Re3Fe3Pt2 (space group Amm2, no. 38) by PBE (remark: doubtful: it includes the strain energy of another functional's geometry) => ΔE_f 0.0 eV/atom
Ge2SbInTe5 (space group P3m1, no. 156), P3m1 ordered phase, 10% dissimilar pairs by rVV10 => N(E) within ~0.4 eV of E_F 0.383 states/eV per atom, E_rel (reference: P3m1 ordering, 20% unlike pairs) 2.391 meV atom⁻¹